Ga1 O3 Sc1 (space group R3c, No. 161) / DFT-PBEsol / direction-averaged optical dielectric constant 4.691 / orientationally averaged refractive index in the long-wavelength limit 2.166 / linear birefringence (e-ray index minus o-ray index) -0.052
Al4 As2 Ga1 In1 P4 (space group C2, No. 5) / DFT-r2SCAN / direction-averaged optical dielectric constant 8.404 / orientationally averaged refractive index in the long-wavelength limit 2.899
O4 Sc1 Ta1 (space group Cmmm, No. 65) / DFT-PBEsol / direction-averaged optical dielectric constant 5.354 / orientationally averaged refractive index in the long-wavelength limit 2.314
Cl3 Cs1 Sr1 (space group Cmcm, No. 63) / DFT-PBE / direction-averaged optical dielectric constant 2.580 / orientationally averaged refractive index in the long-wavelength limit 1.606
Al1 Ga2 In1 S6 (space group R3, No. 146) / DFT-r2SCAN / direction-averaged optical dielectric constant 8.100 / orientationally averaged refractive index in the long-wavelength limit 2.846
Ga2 In1 O6 Sc1 (space group R3, No. 146) / DFT-PBEsol / direction-averaged optical dielectric constant 4.656 / orientationally averaged refractive index in the long-wavelength limit 2.158 / linear birefringence (e-ray index minus o-ray index) -0.045
BaSrHf2O6 (space group Fm-3m) / DFT-PBE / direction-averaged optical dielectric constant 4.500 / orientationally averaged refractive index in the long-wavelength limit 2.121 / linear birefringence (e-ray index minus o-ray index) 0.000
Al3 B5 Ga1 N12 Sc3 (space group P31m, No. 157) / DFT-PBEsol / direction-averaged optical dielectric constant 6.340 / orientationally averaged refractive index in the long-wavelength limit 2.518 / linear birefringence (e-ray index minus o-ray index) -0.115